Computed values

OFR2 predicts that the In<sub>Ge</sub> defect (next to 1 Ni, 3 Ru and 5 Ti) in Ti<sub>2</sub>RuNiGe<sub>2</sub> (Pmn2<sub>1</sub>, no. 31) (substitution level 1/8) has a density of states within about 0.4 eV of the Fermi level of 0.686 states/eV per atom. r2SCAN+rVV10 predicts that the La<sub>Sr</sub> defect in Sr<sub>2</sub>TiRuO<sub>6</sub> (Fm-3m, no. 225) (substitution level 1/8) has a density of states within about 0.4 eV of the Fermi level of 0.192 states/eV per atom, a spin polarisation near the Fermi level of -93.85 %, a net spin moment of the cell of 7 μB and a largest spin moment on one atom of 1.107 μB. HSE06 gives the Cl<sub>I</sub> defect (site 2 of 2) in EuLaI<sub>4</sub> (C2/c, no. 15) (substitution level 1/16) (remark: doubtful) a density of states within about 0.4 eV of the Fermi level of 0.118 states/eV per atom. HSE06 gives the Va<sub>V</sub><sup>×</sup> defect in Nb<sub>4</sub>VSi<sub>3</sub> (C2/c, no. 15) (calculated in a cell of 32 atoms) a density of states within about 0.4 eV of the Fermi level of 0.478 states/eV per atom. r²SCAN gives TiNbMoCu (F-43m, no. 216) a density of states within about 0.4 eV of the Fermi level of 0.846 states/eV per atom. r²SCAN predicts that Au substituting for Mg (site 5 of 5) in Mg5In (C2) (1 in 50) has a density of states within about 0.4 eV of the Fermi level of 0.370 states/eV per atom. OFR2 predicts that the Pb<sub>Nb</sub> defect in A15 Nb<sub>3</sub>Pt (Pm-3n, no. 223) (4.17% Pb doping) has a density of states within about 0.4 eV of the Fermi level of 0.970 states/eV per atom. optPBE-vdW predicts that the N<sub>O</sub> defect in Sr<sub>2</sub>HfCoO<sub>6</sub> (I4/mmm, no. 139) (substitution level 1/18) has a density of states within about 0.4 eV of the Fermi level of 0.352 states/eV per atom, a spin polarisation near the Fermi level of -53.97 %, a net spin moment of the cell of 4.004 μB and a largest spin moment on one atom of 0.818 μB. GAM gives N substituting for S in CuMn2S4 (Fd-3m) (6.25% N) a density of states within about 0.4 eV of the Fermi level of 0.439 states/eV per atom, a spin polarisation near the Fermi level of 39.25 %, a net spin moment of the cell of 26.39 μB and a largest spin moment on one atom of 3.479 μB. TM predicts that a neutral Hf vacancy (site 3 of 3) in Hf3Zr4TiN8 (Cm) (48-atom cell) has a density of states within about 0.4 eV of the Fermi level of 0.303 states/eV per atom. HSE03 gives the Hf<sub>Ta</sub> defect (site 2 of 2) in Ta<sub>4</sub>TiC<sub>5</sub> (R-3m, no. 166) (substitution level 1/16) a density of states within about 0.4 eV of the Fermi level of 0.263 states/eV per atom. LDA predicts that the Va<sub>Ni</sub><sup>×</sup> defect (8-fold site) in Ni<sub>5</sub>Ge<sub>3</sub> (P6<sub>3</sub>/mcm, no. 193) (calculated in a cell of 32 atoms) has a density of states within about 0.4 eV of the Fermi level of 0.441 states/eV per atom. rMS-RPBEl gives Cu<sub>8</sub>SnGe (P422, no. 89) a density of states within about 0.4 eV of the Fermi level of 0.302 states/eV per atom. HSE06 predicts that a neutral Mg-on-Rh antisite (site 2 of 4) in Mg3LaRh8 (Cm) (36-atom cell) has a density of states within about 0.4 eV of the Fermi level of 0.512 states/eV per atom. HSEsol+SOC gives SrLiSn (P-6m2) a density of states within about 0.4 eV of the Fermi level of 0.207 states/eV per atom. GGA-PBEsol gives As substituting for Al in V3Al (Pm-3n) (1 in 8) a density of states within about 0.4 eV of the Fermi level of 1.413 states/eV per atom, a net spin moment of the cell of 0.000 μB and a largest spin moment on one atom of 0.000 μB.